Formula  Symmetry  Functional  Result
BaSr2Pd9  R-3m  r²SCAN  ħω_p 2.54 eV; rms electron group velocity at EF 2.30 ×10⁵ m/s; ρλ 20.7 ×10⁻¹⁶ Ω m²; minimum unscreened plasma frequency 1.87 eV; ħω_p (max) 2.82 eV; ρλ along the most favorable axis 16.5 ×10⁻¹⁶ Ω m²
MgNiCu  Imma  r²SCAN  ħω_p 5.26 eV; rms electron group velocity at EF 5.24 ×10⁵ m/s; ρλ 9.59 ×10⁻¹⁶ Ω m²; minimum unscreened plasma frequency 4.93 eV; ħω_p (max) 5.54 eV; ρλ along the most favorable axis 8.64 ×10⁻¹⁶ Ω m²
Co2Pd2O7  Fd-3m  r2SCAN+U  ħω_p 1.86 eV; rms electron group velocity at EF 1.96 ×10⁵ m/s; ρλ 30.2 ×10⁻¹⁶ Ω m²; current spin polarization 100 %
Sr4AgZn3  Pmm2  r²SCAN  ħω_p 3.72 eV; rms electron group velocity at EF 4.65 ×10⁵ m/s; ρλ 19.1 ×10⁻¹⁶ Ω m²; minimum unscreened plasma frequency 2.55 eV; ħω_p (max) 4.57 eV; ρλ along the most favorable axis 12.8 ×10⁻¹⁶ Ω m²
La6InSb  P4/mmm  r²SCAN  ħω_p 3.35 eV; rms electron group velocity at EF 3.44 ×10⁵ m/s; ρλ 16.3 ×10⁻¹⁶ Ω m²; minimum unscreened plasma frequency 3.14 eV; ħω_p (max) 3.45 eV; ρλ along the most favorable axis 15.4 ×10⁻¹⁶ Ω m²
La7NiPt4  Cm  r²SCAN  ħω_p 2.25 eV; rms electron group velocity at EF 2.63 ×10⁵ m/s; ρλ 27.7 ×10⁻¹⁶ Ω m²; minimum unscreened plasma frequency 2.11 eV; ħω_p (max) 2.49 eV; ρλ along the most favorable axis 23.8 ×10⁻¹⁶ Ω m²
Ti8Cu3Ag  P4/mmm  r²SCAN  ħω_p 3.02 eV; rms electron group velocity at EF 3.31 ×10⁵ m/s; ρλ 19.0 ×10⁻¹⁶ Ω m²; minimum unscreened plasma frequency 2.37 eV; ħω_p (max) 3.29 eV; ρλ along the most favorable axis 15.5 ×10⁻¹⁶ Ω m²
Ba2Pt2Cu  Immm  r²SCAN  ħω_p 3.60 eV; rms electron group velocity at EF 6.21 ×10⁵ m/s; ρλ 25.4 ×10⁻¹⁶ Ω m²; minimum unscreened plasma frequency 2.18 eV; ħω_p (max) 4.55 eV; ρλ along the most favorable axis 19.5 ×10⁻¹⁶ Ω m²
Zr4SiTe2  I4/mcm  r²SCAN  ħω_p 1.80 eV; rms electron group velocity at EF 2.13 ×10⁵ m/s; ρλ 36.3 ×10⁻¹⁶ Ω m²; minimum unscreened plasma frequency 1.41 eV; ħω_p (max) 2.41 eV; ρλ along the most favorable axis 22.4 ×10⁻¹⁶ Ω m²
TaNb6Rh  Amm2  r²SCAN  ħω_p 6.36 eV; rms electron group velocity at EF 6.35 ×10⁵ m/s; ρλ 8.22 ×10⁻¹⁶ Ω m²; minimum unscreened plasma frequency 6.14 eV; ħω_p (max) 6.48 eV; ρλ along the most favorable axis 7.94 ×10⁻¹⁶ Ω m²
Ni12IrCu3  P4/mmm  r²SCAN  ħω_p 4.37 eV; rms electron group velocity at EF 3.16 ×10⁵ m/s; ρλ 10.8 ×10⁻¹⁶ Ω m²; minimum unscreened plasma frequency 3.83 eV; ħω_p (max) 4.61 eV; ρλ along the most favorable axis 9.19 ×10⁻¹⁶ Ω m²
NbWMo2  Immm  r²SCAN  ħω_p 7.02 eV; rms electron group velocity at EF 8.61 ×10⁵ m/s; ρλ 9.21 ×10⁻¹⁶ Ω m²; minimum unscreened plasma frequency 6.44 eV; ħω_p (max) 7.41 eV; ρλ along the most favorable axis 8.18 ×10⁻¹⁶ Ω m²
Sr2Pd3PtBi4  P-4m2  r2SCAN+rVV10  ħω_p 3.90 eV; rms electron group velocity at EF 5.55 ×10⁵ m/s; ρλ 20.2 ×10⁻¹⁶ Ω m²; minimum unscreened plasma frequency 1.84 eV; ħω_p (max) 4.60 eV; ρλ along the most favorable axis 15.0 ×10⁻¹⁶ Ω m²
Sc5TiIn2  Amm2  r²SCAN  ħω_p 1.82 eV; rms electron group velocity at EF 2.54 ×10⁵ m/s; ρλ 42.3 ×10⁻¹⁶ Ω m²; minimum unscreened plasma frequency 1.76 eV; ħω_p (max) 1.86 eV; ρλ along the most favorable axis 40.1 ×10⁻¹⁶ Ω m²
PtIr2Te6  C2/m  r2SCAN+rVV10  ħω_p 2.87 eV; rms electron group velocity at EF 4.86 ×10⁵ m/s; ρλ 31.6 ×10⁻¹⁶ Ω m²; minimum unscreened plasma frequency 2.14 eV; ħω_p (max) 3.43 eV; ρλ along the most favorable axis 23.2 ×10⁻¹⁶ Ω m²
Sc5Mo2  I4/mmm  r²SCAN  ħω_p 2.26 eV; rms electron group velocity at EF 2.69 ×10⁵ m/s; ρλ 27.6 ×10⁻¹⁶ Ω m²; minimum unscreened plasma frequency 0.62 eV; ħω_p (max) 2.73 eV; ρλ along the most favorable axis 19.0 ×10⁻¹⁶ Ω m²
NbCoSi  Pnma  r²SCAN  ħω_p 1.60 eV; rms electron group velocity at EF 2.27 ×10⁵ m/s; ρλ 46.6 ×10⁻¹⁶ Ω m²; minimum unscreened plasma frequency 1.28 eV; ħω_p (max) 1.83 eV; ρλ along the most favorable axis 36.0 ×10⁻¹⁶ Ω m²
La6Zn5Si  Cmmm  r²SCAN  ħω_p 2.54 eV; rms electron group velocity at EF 2.86 ×10⁵ m/s; ρλ 24.6 ×10⁻¹⁶ Ω m²; minimum unscreened plasma frequency 2.23 eV; ħω_p (max) 2.76 eV; ρλ along the most favorable axis 22.1 ×10⁻¹⁶ Ω m²
Zr4W2Al3C3  C2/c  r²SCAN  ħω_p 2.47 eV; rms electron group velocity at EF 3.34 ×10⁵ m/s; ρλ 29.2 ×10⁻¹⁶ Ω m²; minimum unscreened plasma frequency 1.75 eV; ħω_p (max) 2.96 eV; ρλ along the most favorable axis 21.2 ×10⁻¹⁶ Ω m²
Pd12CuAg3  P4/mmm  r²SCAN  ħω_p 5.68 eV; rms electron group velocity at EF 4.38 ×10⁵ m/s; ρλ 8.55 ×10⁻¹⁶ Ω m²; minimum unscreened plasma frequency 5.46 eV; ħω_p (max) 5.79 eV; ρλ along the most favorable axis 8.24 ×10⁻¹⁶ Ω m²
D022 NbNi3  -  r²SCAN  ħω_p 4.25 eV; rms electron group velocity at EF 4.67 ×10⁵ m/s; ρλ 13.4 ×10⁻¹⁶ Ω m²; minimum unscreened plasma frequency 3.55 eV; ħω_p (max) 4.57 eV; ρλ along the most favorable axis 11.9 ×10⁻¹⁶ Ω m²
LaSc4Cu5  P4/mmm  r²SCAN  ħω_p 4.71 eV; rms electron group velocity at EF 5.01 ×10⁵ m/s; ρλ 11.4 ×10⁻¹⁶ Ω m²; minimum unscreened plasma frequency 3.07 eV; ħω_p (max) 5.35 eV; ρλ along the most favorable axis 9.06 ×10⁻¹⁶ Ω m²
AgZnIn2  R-3m  r²SCAN  ħω_p 7.98 eV; rms electron group velocity at EF 12.6 ×10⁵ m/s; ρλ 10.2 ×10⁻¹⁶ Ω m²; minimum unscreened plasma frequency 6.47 eV; ħω_p (max) 8.63 eV; ρλ along the most favorable axis 9.05 ×10⁻¹⁶ Ω m²
Mg9InGa2  P4/mmm  r²SCAN  ħω_p 7.34 eV; rms electron group velocity at EF 10.7 ×10⁵ m/s; ρλ 10.2 ×10⁻¹⁶ Ω m²; minimum unscreened plasma frequency 7.15 eV; ħω_p (max) 7.44 eV; ρλ along the most favorable axis 9.93 ×10⁻¹⁶ Ω m²